SnAl<sub>2</sub>Se in #122 was studied in HSE06, where its E<sub>f</sub> equals -0.3 eV/atom.